When trigonal Hg2Zn4S3Se3 [P3m1, No. 156] (+2% axial strain along [0001] at fixed cross-section) is calculated with PET-OMAD-S (machine-learned potential), the strain energy per atom is 3.219 meV atom⁻¹ and the uniaxial stress σ (positive in tension) is 2.235 GPa. When rhombohedral ScZn3InO6 (scandium zinc indium oxide) [R3m, No. 160] is calculated with r2SCAN-L (remark: doubtful: it includes the strain energy of another functional's geometry), the E_form is -2.06 eV/atom. When tetragonal Li2ZnSiSe4 [I-4, No. 82] is calculated with DFT (r2SCAN) (remark: without LO-TO splitting), the highest phonon wavenumber at q = 0 (without LO–TO splitting) is 413 cm⁻¹. We ran WC on hexagonal Sc2SbBi [P63/mmc, No. 194] and found that its density of states within about 0.2 eV of the Fermi energy is 0.235 states/eV per atom. We ran TPSS on orthorhombic Nb5Si (niobium silicide) [Cmmm, No. 65] (remark: doubtful: it includes the strain energy of another functional's geometry) and found that its E_form is -0.21 eV/atom. When orthorhombic Hf-Nb-In-Sn compound Hf4Nb4InSn [Cmmm, No. 65] is calculated with r2SCAN+rVV10, the atomic volume is 20.0 A^3/atom. We ran PET-OMat-S (machine-learned potential) on Ir6Cd3AlGa2 [Cmmm] and found that its E_form is -0.21 eV/atom. When AlNbO4 (C2/m) at ambient pressure is measured, the static permittivity is 12 (ceramic, at microwave frequency). When cubic AlNbO4 (aluminium niobate) [F-43m, No. 216] (pressure: 8 GPa) is calculated with DFT (r2SCAN), the ε(0) is 3.8.